Calculated properties

[optB88-vdW//r²SCAN+rVV10] Cu2O(100) with 5.6 bridging OH/nm² (model of native copper oxide), bis(ethylcyclopentadienyl)ruthenium adsorbed on a full inhibitor layer of bis(dimethylamino)dimethylsilane (bound by SiMe2(NMe2)2 + H* → SiC4H12N* + C2H7N; 1.4 per nm²), 1.43 nm² surface unit cell (remark: not checked against measurements): non-dissociative adsorption energy (negative if bound) = -1.01 eV
[r²SCAN+rVV10] amorphous HfO2 with 6.7 OH per nm², ethanethiol adsorbed, 1.19 nm² cell (remark: not checked against measurements; one patch of a glass that a learned potential made): non-dissociative adsorption energy (negative if bound) = -0.96 eV
[optB88-vdW//r²SCAN+rVV10] amorphous Si3N4 with 4.3 NH2 and 4.3 NH per nm², (cyclopentadienyl)trimethoxohafnium adsorbed on a full inhibitor layer of acetic acid (bound by AcOH + NH2* → C2H3O2* + NH3; 4.3 per nm²), 1.16 nm² cell (remark: not checked against measurements; one patch of a glass that a learned potential made; the slab has a lower form): non-dissociative adsorption energy (negative if bound) = -0.97 eV
[optB88-vdW//r²SCAN+rVV10] bare Ru(0001), bis(ethylcyclopentadienyl)ruthenium adsorbed on a full inhibitor layer of (dimethylamino)trimethylsilane (bound by SiMe3(NMe2) → SiC5H14N* + ½ H2; 1.9 per nm²), 1.57 nm² cell (remark: not checked against measurements): non-dissociative adsorption energy (negative if bound) = -0.82 eV
[optB88-vdW//r²SCAN+rVV10] Mo (110), bare, bis(ethylbenzene)molybdenum adsorbed on a full inhibitor layer of butanal (bound by butanal → C4H7O* + ½ H2; 5.9 per nm²), less one molecule per cell,, 1.54 nm² surface unit cell (remark: not checked against measurements): non-dissociative adsorption energy (negative if bound) = -0.88 eV
[r²SCAN+rVV10] TiN(100) (clean surface), tricarbonyl(trimethylenemethane)ruthenium adsorbed on a full inhibitor layer of pivalic acid (bound by tBuCOOH → C5H9O2* + ½ H2; 3.9 per nm²), less one molecule per cell,, 1.78 nm² surface unit cell (remark: not checked against measurements): non-dissociative adsorption energy (negative if bound) = -0.45 eV
[HSE06-D3(BJ)//r²SCAN+rVV10] hydroxylated m-ZrO2(-111) slab carrying 4.5 bridging OH per nm², bis(dimethylamino)dimethylsilane adsorbed, 1.33 nm² surface unit cell (remark: not checked against measurements; includes a rearrangement of the surface): non-dissociative adsorption energy (negative if bound) = -1.77 eV
[HSE06-D3(BJ)//r²SCAN+rVV10] amorphous Al2O3 surface bearing 7.2 OH groups per nm², dicarbonyl(methylcyclopentadienyl)(nitrosyl)molybdenum adsorbed on a full inhibitor layer of acetylacetone (enol) (bound by Hacac + OH* → C5H7O2* + H2O; 3.6 per nm²), less one molecule per cell,, 1.11 nm² surface unit cell (remark: not checked against measurements; one patch of a glass that a learned potential made; the slab has a lower form): non-dissociative adsorption energy (negative if bound) = -0.67 eV
[RPBE//r²SCAN+rVV10] Ir (111), bare, RuO4 adsorbed, 1.02 nm² surface unit cell (remark: not checked against measurements; a lower, reacted state exists): non-dissociative adsorption energy (negative if bound) = -1.27 eV
[rev-vdW-DF2//r²SCAN+rVV10] amorphous SiO2 surface bearing 4.1 OH groups per nm², (cyclopentadienyl)trimethoxohafnium adsorbed on a full inhibitor layer of (dimethylamino)trimethylsilane (bound by SiMe3(NMe2) + H* → SiC3H9* + C2H7N; 2.8 per nm²), 1.45 nm² surface unit cell (remark: not checked against measurements; one patch of a glass that a learned potential made; the slab has a lower form): non-dissociative adsorption energy (negative if bound) = -0.58 eV
[r²SCAN+rVV10] Ge(100)-(2×1), with one H on each dimer atom, GeCl4 adsorbed, 1.28 nm² cell (remark: not checked against measurements): non-dissociative adsorption energy (negative if bound) = -0.37 eV
[rev-vdW-DF2//r²SCAN+rVV10] Cu (111), bare, trichloro(cyclopentadienyl)hafnium adsorbed on a full inhibitor layer of aniline (bound by aniline → C6H6N* + ½ H2; 5.4 per nm²), 1.48 nm² surface unit cell (remark: not checked against measurements): non-dissociative adsorption energy (negative if bound) = -0.42 eV